Computed values

hexagonal HfB$_{2}$ in P6/mmm, Bi dissolved, rich limits set by the pure elements or spontaneous vacancies, ignoring other compounds by DFT-r2SCAN (remark: this method missed its lab check; may not be converged with the cell's size; this route is in doubt) → equilibrium E$_{a}$ for Hf-vacancy-assisted diffusion from the ground-state site, Hf-rich 9.94 eV, equilibrium activation energy for diffusion by the Hf vacancy mechanism, relative to its most stable site (B-rich limit) 6.73 eV
HfN in Fm-3m, dissolved Sb, rich limits set by the pure elements or spontaneous vacancies, ignoring other compounds by optB86b-vdW on r2SCAN geometries (remark: the same calculation in r2SCAN missed its lab check) → equilibrium E$_{a}$ for Hf-vacancy-assisted diffusion from the ground-state site, Hf-rich 6.10 eV, equilibrium activation energy for diffusion by the N vacancy mechanism, relative to its most stable site (Hf-rich limit) 2.88 eV, equilibrium activation energy for diffusion by the Hf vacancy mechanism, relative to its most stable site (N-rich limit) 4.30 eV, equilibrium E$_{a}$ for N-vacancy-assisted diffusion from the ground-state site, N-rich 7.71 eV